Computed values

## In4Al2As5N in Cm
PBE results
avg. distance from N to its 2 NNs: 1.910 angstrom
avg. distance from As to its 2 NNs: 2.560 angstrom